{"formula": "non-crystalline SiO2 with 4.1 surface OH groups per square nanometer", "case": "reaction O-H* + MoO2Cl2 → O-MoO2Cl* + HCl at a full inhibitor layer of pinacolborane (bound by HBpin + H* → BC6H12O2* + H2; 2.8 per nm²), less one molecule per cell,, 1.45 nm² slab cell, gas phase at 10 Pa", "xc": "transition-state theory on r²SCAN+rVV10", "remark": "not checked against measurements; one patch of a glass that a learned potential made; the slab has a lower form; with estimated vibrations", "Arrhenius activation energy referenced to the adsorbed state at 400 °C [eV]": 0.53, "log10 of the prefactor of the reaction from the adsorbed state in s⁻¹ at 400 °C": 11.7, "log10 of the rate constant from the adsorbed state in s⁻¹ at 400 °C": 7.8, "log10 of the reverse rate constant in s⁻¹ at 400 °C": 11.1, "Arrhenius activation energy for desorption of the gaseous product at 400 °C [eV]": 0.37, "log10 of the frequency factor for desorption of the gaseous product in s⁻¹ at 400 °C": 15.7}
{"formula": "amorphous InGaZnO4 cooled from the melt at 270 K/ps", "case": "O atom (bonded to 1 In, 2 Ga and 1 Zn at 1.91 to 2.42 Å), sample 7, generated by quenching, no defect introduced", "xc": "HSE06 on r²SCAN geometries", "remark": "such values missed their lab check; a learned potential made the glass", "¹⁷O quadrupolar coupling constant C_Q [MHz]": -2.64}
{"formula": "amorphous Al2O3 with 7.2 OH per nm²", "case": "reaction O-H* + MoOF4 → O-MoOF3* + HF at a full inhibitor layer of acetylacetone (enol) (bound by Hacac + OH* → C5H7O2* + H2O; 3.6 per nm²), less one molecule per cell,, 1.11 nm² cell", "xc": "r²SCAN+rVV10", "remark": "not checked against measurements; one patch of a glass that a learned potential made; the slab has a lower form; the top may be a constrained point on the way into the layer", "ETS relative to the separated reactants [eV]": -0.57, "change in transition-state energy due to the inhibitor (inhibited − uninhibited, most favorable site on each) [eV]": 0.75}
{"formula": "nitrogen-containing SiO2 on the (001) surface of silicon", "case": "Si dangling bond (backed by three Si, a centre of the Pb family) (charge -1; 1.0 Å into the Si from the interface; nearest its centre are Si at 0.0 Å, Si at 2.3 Å and Si at 2.4 Å) in a stack", "xc": "PBEsol on HSE06 geometries", "remark": "atoms' shifts narrowly missed their lab check; one small model of the interface", "defect-induced Si 2p BE shift in the initial-state approximation (one atom, 0.0 Å from the defect center) [eV]": -0.99, "defect-induced Si 2p BE shift in the initial-state approximation (one atom, 2.3 Å from the defect center) [eV]": -0.46, "initial-state Si 2p BE shift due to the defect for the atom with the lower of 2 distinct values 2.4 Å from its center [eV]": -0.63, "initial-state contribution to the defect-induced Si 2p binding-energy shift ΔEB of an individual atom 2.4 Å from the defect center (algebraically higher of 2 distinct shifts at that distance) [eV]": -0.46, "defect-induced O 1s BE shift in the initial-state approximation (one atom, 2.9 Å from the defect center) [eV]": -0.51, "defect-induced Si 2p BE shift in the initial-state approximation (one atom, 3.1 Å from the defect center) [eV]": -0.42}
{"formula": "S adatom on Co(0001)", "xc": "r²SCAN+rVV10", "remark": "not checked against measurements", "Eb of the adatom relative to the free atom (negative = bound) [eV]": -5.325}
{"formula": "S_Te in free-standing monolayer 2H-MoTe2", "xc": "HSE06", "most stable charge state for EF at midgap [e]": 0.00, "one and only stable charge state [e]": 0.00}
{"formula": "hydroxylated monoclinic HfO2(-111), with 2.3 terminal OH and 2.3 bridging OH per nm²", "case": "F atom (bonded to C; one of 2 alike) of intact adsorbed CHF3, coverage 0.76 per nm²", "xc": "r²SCAN+rVV10", "bond distance R(F–C) [Å]": 1.32, "Δz above the uppermost heavy atom of the adsorbate-free surface [Å]": 2.3}
{"formula": "pristine Mo(110)", "case": "thiophene adsorbed, slab cell with a surface area of 1.12 nm²", "xc": "RPBE//r²SCAN+rVV10", "remark": "not checked against measurements", "molecular adsorption energy (negative if bound) [eV]": -1.18}
{"formula": "zinc-blende GaAs", "sg": "F-43m", "case": "Bi on Ga's site, neutral", "xc": "HSE06 (partly with r²SCAN force constants) + T-matrix and Boltzmann transport", "remark": "the same calculation in r2SCAN missed its lab check; from a small supercell, whose images affect the defect strongly", "defect concentration nd that lowers κL by 10% at 300 K [cm⁻³]": 2.5e+18, "defect concentration nd that lowers κL by 50% at 300 K [cm⁻³]": 6.3e+19}
{"formula": "the gas-phase protolysis Zn(CH3)2 + CH3OH → Zn(CH3O)(CH3) + CH4", "xc": "transition-state theory with Eckart tunneling on PBE0-D3(BJ)//ωB97X-D3(BJ)", "remark": "the same calculation in ωB97M-V missed its lab check on rates", "log10 k at 100 °C (high-pressure limit, k in cm³ molecule⁻¹ s⁻¹)": -21.0, "log10 k at 200 °C (high-pressure limit, k in cm³ molecule⁻¹ s⁻¹)": -19.4, "log10 k at 300 °C (high-pressure limit, k in cm³ molecule⁻¹ s⁻¹)": -18.3, "log10 k at 400 °C (high-pressure limit, k in cm³ molecule⁻¹ s⁻¹)": -17.5}
{"formula": "HfO2:Sc (Pca2₁, 6.25% cation-site substitution, 1.56% of O sites vacant for charge balance)", "case": "(111) film, -1% biaxial strain, Hf30Sc2O63 SQS cell, single domain, axis 1 = long axis, axis 3 ∥ P (fluorite reference)", "xc": "LDA", "remark": "not checked against measurements", "piezoelectric coefficient e33 [C/m2]": -1.42, "piezoelectric coefficient e31 [C/m2]": -0.90, "piezoelectric coefficient e32 [C/m2]": -1.29, "piezoelectric coefficient e15 [C/m2]": -0.09, "piezoelectric coefficient e24 [C/m2]": 0.70}
{"formula": "gas-phase reaction [GaMe2(vinyl)]2 → 2 GaMe2(vinyl)", "xc": "r²SCAN-D4//PBE0-D3(BJ)", "remark": "not checked against measurements", "dissociation enthalpy at 298 K [kJ mol⁻¹]": 79.2}
{"formula": "bare (0001) surface of β-Si3N4", "case": "etch step HBr(g) → Br (on 1 Si) + H (on 1 N) (HBr splitting its H-Br bond, starting over Si and N), A = 1.50 nm² per surface cell", "xc": "RPBE//r²SCAN+rVV10", "remark": "not checked against measurements; the surface is metastable, as it has a lower form", "initial-state adsorption energy E_ads (negative values indicate binding) [eV]": -0.28, "energy change from the separated reactants to the product [eV]": -2.79}
{"formula": "HF-assisted hydrolysis of the Si–F bond in Si(OH)2F-F in aqueous solution", "case": "associative pathway, 3 additional explicit waters, etchant concentration 1 mol/L", "xc": "LC-ωPBE-D3(BJ)/SMD//B3LYP-D4", "remark": "this method missed its lab check", "Gibbs free energy of activation ΔG‡ at 25 °C for the greatest climb from the reactants or any previously reached minimum [kJ mol⁻¹]": 56.0, "log10 of the pseudo-first-order Eyring rate constant per bond in s⁻¹ at 25 °C and 1 mol/L etchant": 3.0}
{"formula": "isolated system of one neutral copper atom and one neutral tungsten atom", "case": "lowest-energy electronic solution found, vs. two non-interacting atoms", "xc": "scalar-relativistic r²SCAN", "remark": "not checked against measurements", "pair potential V(r) at r = 0.35 Å [eV]": 7595.8, "pair potential V(r) at r = 0.4 Å [eV]": 5113.7, "pair potential V(r) at r = 0.45 Å [eV]": 3568.0, "pair potential V(r) at r = 0.5 Å [eV]": 2557.7, "pair potential V(r) at r = 0.6 Å [eV]": 1363.7, "pair potential V(r) at r = 0.7 Å [eV]": 737.0}
{"formula": "indium-doped wurtzite AlN (16.7% of cation sites)", "case": "(0001) layer biaxially strained by -1%, one Al40In8N48 quasirandom cell, no configurational averaging", "xc": "r²SCAN+rVV10", "remark": "this method missed its lab check", "kt^2 [%]": 4.2}
{"formula": "the aqueous cleavage of the Ti-O bond of Ti(OH)3-OTi(OH)3 (a cluster model of TiO2) by acid hydrolysis with H3O⁺", "case": "3 further explicit waters, etchant at 1 mol/L, hydrolysis", "xc": "ωB97M-V/SMD//B3LYP-D4", "remark": "this method missed its lab check; the metal has fewer neighbors than in many solids, so may react far more easily than its film; the metal may hold too few waters; ωB97M-V's barriers on metals are below measured ones; forms with a further bridge, which can be much lower, were left out", "gas-phase ΔEel part of the activation Gibbs energy at 25 °C [kJ mol⁻¹]": -99.2, "continuum solvation correction ΔΔG_solv to the free-energy barrier at 25 °C [kJ mol⁻¹]": 55.0, "contribution of the zero-point energy change to the free energy of activation at 25 °C [kJ mol⁻¹]": 17.5, "thermal enthalpy term in the activation free energy at 25 °C [kJ mol⁻¹]": -8.7, "entropic contribution (−TΔS‡) to the Gibbs free energy of activation at 25 °C [kJ mol⁻¹]": 75.4}
{"formula": "a-HfO2/a-In3GaZn2O8 interface with a nearby oxygen vacancy", "case": "distance to interface 2 = 2.8 Å, in a-In3GaZn2O8, nearest neighbors 3 × In, 1 × Zn", "xc": "HSE06", "remark": "one site in one model; shallow levels aren't counted; a lower structure may be missing", "stable defect charge at EF − EV = 0, with EV that of a-In3GaZn2O8 [e]": 2, "q(EF = E_CBM), a-In3GaZn2O8 [e]": 0.00}
{"formula": "adsorbed CF2 on Si(111):Cl with every surface Si site bearing one Cl", "case": "molecular adsorption, coverage 0.87 nm⁻²", "xc": "r²SCAN+rVV10", "remark": "at best metastable, as a reacted form is lower in r2SCAN+rVV10", "minimum non-bonding separation of adsorbate C from surface Cl [Å]": 3.21, "maximum change in C–F bond length upon adsorption [Å]": 0.000}
{"formula": "Sn-doped BaTiO3 perovskite (3 Sn replacing Ti per 8 f.u.)", "case": "single SQS, zero stress, space group Cm, pseudocubic a ≤ b ≤ c", "xc": "PBEsol on r²SCAN+rVV10 geometries", "remark": "not checked against measurements", "average BEC of Ba along a [e]": 2.78, "mean Born effective charge Z*bb of Ba [e]": 2.80, "mean barium Born dynamical charge along c [e]": 2.80, "average BEC of Sn along a [e]": 5.17, "mean Born effective charge Z*bb of Sn [e]": 4.71, "mean tin Born dynamical charge along c [e]": 4.71}
{"formula": "TiO2 in non-crystalline form", "case": "one Ne atom, transition-state structure in the ring of 5 Ti and 5 O forming one cell's limiting constriction, whose centre lies 1.64 Å from the nearest atom of the undistorted network, shortest contact 2.23 Å from guest Ne to host O", "xc": "r²SCAN+rVV10", "remark": "a learned potential made the glass", "highest harmonic vibrational wavenumber of the guest in the rigid glass [cm⁻¹]": 390, "harmonic wavenumber ν̃ of the 2nd highest guest mode in a rigid glass matrix [cm⁻¹]": 270}
{"formula": "HF adspecies on the Si termination of TaSi2(10-12)", "xc": "detailed balance with unit sticking on optB88-vdW//rev-vdW-DF2", "remark": "the same calculation in rev-vdW-DF2 missed its lab check on binding energies", "log10 k_des(200 °C) in s⁻¹": 11.4, "log10 k_des(300 °C) in s⁻¹": 11.8, "log10 k_des(400 °C) in s⁻¹": 12.0}
{"formula": "adsorbed NH3 on bare Ni(100)", "case": "molecular adsorption, coverage 1.04 nm⁻²", "xc": "rev-vdW-DF2", "shortest N-Ni bond length between adsorbate and surface [Å]": 2.00}
{"formula": "perovskite SrTiO3:Ga,Ta (1 Ga_Ti + 1 Ta_Ti per 4 f.u.)", "case": "energetically preferred among sampled configurations, mechanically free, P4 structure", "xc": "PBEsol", "remark": "not checked against measurements", "calculated band gap [eV]": 1.9}